Si(100)-(2×1), with one H on each dimer atom versus amorphous SiO2 with 4.1 OH per nm², initial uptake of GeCl4 with no inhibitor, precursor at 10 Pa / transition-state theory on r²SCAN+rVV10 (no better than guessing on published processes) (remark: this method missed its lab check on sticking probabilities; first steps on ideal surfaces, not a film's selectivity; one patch of a glass that a learned potential made; the limits are for a further step that takes 1 s or no time; the reference surface relaxed to a lower form; the slab has a lower form; this approach missed its lab check on selectivity; uptake on SiO2 may be too high) / lower limit of the log10 uptake rate ratio (H-terminated Si/SiO₂) at 400 °C -5.6 / upper limit of the log10 uptake rate ratio, H-terminated Si vs. SiO₂, at 400 °C -4.5